{"compound": "NH3 adsorbed on Ir(111) precovered with 3.1 acac per nm²", "system": "1.61 nm² cell, acac: acetylacetonate", "method": "rev-vdW-DF2", "remark": "the layer rearranges into a higher form than its reference, and a lower one may exist; the layer has a lower arrangement that the search missed; the search may have missed a lower arrangement of the layer", "net Bader charge of the adsorbate [e]": 0.24, "ΔWF on adsorption [eV]": -0.25, "harmonic ν_max of the adsorbate [1/cm]": 3441}
{"compound": "cyclo-C(CH2CH3)CH2CH2CH2CH2 adsorption structure on CoAl(110) with Al/Co surface termination", "method": "rev-vdW-DF2", "remark": "some starts fell apart, so it may be short-lived", "net Bader charge of the adsorbate [e]": -0.33, "ΔΦ upon adsorption (1 adsorbate per 0.91 nm²) [eV]": -0.79, "harmonic ν_max of the adsorbate [1/cm]": 3009}
{"compound": "CHCHCHCHCHC adsorbed on Ru/Si-terminated CsCl-type RuSi(110)", "method": "rev-vdW-DF2", "net Bader charge of the adsorbate [e]": -1.98, "ΔΦ upon adsorption (1 adsorbate per 0.97 nm²) [eV]": -0.67, "harmonic ν_max of the adsorbate [1/cm]": 3083}
{"compound": "B(OEt)3 adsorbed on hydroxylated α-Al2O3(0001), with 15.3 bridging OH per nm²", "system": "adsorbed without dissociation, 0.73/nm²", "method": "r2SCAN+rVV10", "net Bader charge of the adsorbate [e]": 0.00, "vacuum-level change caused by the adsorbate [eV]": -0.11}
{"compound": "atomic H adsorbed on Ge(100)-(2×1), with one OH and one H on each dimer, and every OH on the same side of the row", "system": "0.78 adsorbates per nm²", "method": "r2SCAN+rVV10", "remark": "at best metastable, as a reacted form is lower in r2SCAN+rVV10; a bond of the surface opens", "net Bader charge of the adsorbate [e]": -0.32, "vacuum-level change caused by the adsorbate [eV]": -0.09, "adsorbate spin magnetic moment from Hirshfeld partitioning (absolute value) [μB]": 0.02}
{"compound": "W(OH)F4 adsorbed on W(110)", "method": "rev-vdW-DF2", "net Bader charge of the adsorbate [e]": -1.29, "ΔΦ upon adsorption (1 adsorbate per 1.14 nm²) [eV]": 0.39, "harmonic ν_max of the adsorbate [1/cm]": 3619}
{"compound": "AlHCl adsorbate on Ru(0001)", "method": "rev-vdW-DF2", "net Bader charge of the adsorbate [e]": 0.72, "ΔΦ upon adsorption (1 adsorbate per 1.02 nm²) [eV]": 0.33, "harmonic ν_max of the adsorbate [1/cm]": 1723}
{"compound": "PhSH adsorbed on 4H-SiC(0001), with one OH on each top Si atom", "system": "adsorbed without dissociation, 1.02/nm²", "method": "r2SCAN+rVV10", "remark": "an idealized termination", "net Bader charge of the adsorbate [e]": 0.05, "vacuum-level change caused by the adsorbate [eV]": 0.02}
{"compound": "HI adsorbate on dimerized Si0.5Ge0.5(100), 2×1 reconstruction, every dimer atom carrying exactly one H", "system": "adsorbed without dissociation, 0.82/nm²", "method": "r2SCAN+rVV10", "remark": "one random arrangement of the alloy", "net Bader charge of the adsorbate [e]": -0.01, "vacuum-level change caused by the adsorbate [eV]": 0.11}
{"compound": "HCl on Cl/Mo(321) at an Cl precoverage of 9.0 atoms/nm²", "system": "A = 1.11 nm²", "method": "rev-vdW-DF2", "net Bader charge of the adsorbate [e]": -0.02, "ΔWF on adsorption [eV]": 0.23, "harmonic ν_max of the adsorbate [1/cm]": 2717}
{"compound": "SiHOH on tetragonal MoSi2(112) with Si termination", "method": "rev-vdW-DF2", "net Bader charge of the adsorbate [e]": 0.17, "ΔΦ upon adsorption (1 adsorbate per 1.24 nm²) [eV]": 0.25, "harmonic ν_max of the adsorbate [1/cm]": 3590}
{"compound": "CO adsorbed on Al/Ni-terminated NiAl(110) precovered with 4.3 CO per nm²", "system": "0.94 nm² cell", "method": "rev-vdW-DF2", "net Bader charge of the adsorbate [e]": -0.25, "ΔWF on adsorption [eV]": 0.08, "harmonic ν_max of the adsorbate [1/cm]": 1986}
{"compound": "atomic F adsorbed on bare NiSi(010), in the setting Pnma, whose b is the shortest axis", "system": "coverage 0.89 per nm²", "method": "r2SCAN+rVV10", "remark": "the thin slab distorts; the surface is metastable, as it has a lower form", "net Bader charge of the adsorbate [e]": -0.89, "adsorbate-induced work-function shift, Δφ [eV]": 0.16, "adsorbate spin magnetic moment from Hirshfeld partitioning (absolute value) [μB]": 0.00}
{"compound": "Ti(C6H6)2 adsorbed on Si-terminated C54-TiSi2(111) precovered with 15.4 Si per nm²", "system": "1.82 nm² cell", "method": "rev-vdW-DF2", "remark": "the surface itself rearranges; the layer is metastable", "net Bader charge of the adsorbate [e]": 0.60, "ΔWF on adsorption [eV]": -1.32, "harmonic ν_max of the adsorbate [1/cm]": 3128}
{"compound": "CH2C(O)CHC(O)O adsorbate on Cu(111)", "method": "rev-vdW-DF2", "net Bader charge of the adsorbate [e]": -1.46, "ΔΦ upon adsorption (1 adsorbate per 0.9 nm²) [eV]": 0.16, "harmonic ν_max of the adsorbate [1/cm]": 3130}
{"compound": "HfBr4 on amorphous SiO2 (4.1 F per nm²)", "system": "adsorbed without dissociation, 0.69/nm²", "method": "r2SCAN+rVV10", "remark": "one small patch, and a learned potential made the glass; the surface is metastable, as it has a lower form", "net Bader charge of the adsorbate [e]": 0.06, "vacuum-level change caused by the adsorbate [eV]": 0.02}
{"compound": "SiH4 adsorbed on Rh(111) precovered with 9.9 Si per nm²", "system": "1.01 nm² cell", "method": "rev-vdW-DF2", "net Bader charge of the adsorbate [e]": -0.03, "ΔWF on adsorption [eV]": -0.06, "harmonic ν_max of the adsorbate [1/cm]": 2169}
{"compound": "BMe3 adsorbed on bare Co(0001)", "system": "adsorbed without dissociation, 1.19/nm²", "method": "r2SCAN+rVV10", "net Bader charge of the adsorbate [e]": -0.41, "adsorbate-induced work-function shift, Δφ [eV]": -0.95, "adsorbate spin magnetic moment from Hirshfeld partitioning (absolute value) [μB]": 0.15}
{"compound": "HBr adsorbed on hydroxylated monoclinic HfO2(-111), with 2.3 terminal OH, 2.3 bridging OH and 2.3 H2O per nm²", "system": "adsorbed without dissociation, 0.76/nm²", "method": "r2SCAN+rVV10", "remark": "at best metastable, as a reacted form is lower in r2SCAN+rVV10", "net Bader charge of the adsorbate [e]": 0.04, "vacuum-level change caused by the adsorbate [eV]": -0.23}
{"compound": "adsorbed Si2H6 on unpassivated Si(100) with a p(2×2) buckled-dimer reconstruction", "system": "adsorbed without dissociation, 0.85/nm²", "method": "r2SCAN+rVV10", "remark": "at best metastable, as a reacted form is lower in r2SCAN+rVV10; some Bader basins are ill defined", "net Bader charge of the adsorbate [e]": -0.03}
{"compound": "SiHI on the Si-terminated (10-12) surface of NbSi2", "method": "rev-vdW-DF2", "net Bader charge of the adsorbate [e]": -0.40, "ΔΦ upon adsorption (1 adsorbate per 1.53 nm²) [eV]": 0.01, "harmonic ν_max of the adsorbate [1/cm]": 1375}
{"compound": "hexafluoroacetylacetone (enol) adsorbed on bare rutile TiO2(110)", "system": "coverage 0.87 per nm², intact", "method": "r2SCAN+rVV10", "remark": "at best metastable, as a reacted form is lower in r2SCAN+rVV10", "net Bader charge of the adsorbate [e]": -0.04, "vacuum-level change caused by the adsorbate [eV]": 0.12}
{"compound": "MoOCl4 adsorbate on a distorted, bare cubic TaN(100) slab", "system": "adsorbed without dissociation, 0.65/nm²", "method": "r2SCAN+rVV10", "remark": "partly dissociated, with a bond stretched by over 18%; the thin slab distorts; the surface is metastable, as it has a lower form; at best metastable, as a reacted form is lower in r2SCAN+rVV10", "net Bader charge of the adsorbate [e]": -1.95, "adsorbate-induced work-function shift, Δφ [eV]": 1.65}
{"compound": "CHNH adsorbed on Si-terminated TiSi(210) (axes b < c < a)", "method": "rev-vdW-DF2", "net Bader charge of the adsorbate [e]": -1.34, "ΔΦ upon adsorption (1 adsorbate per 0.97 nm²) [eV]": -0.33, "harmonic ν_max of the adsorbate [1/cm]": 3346}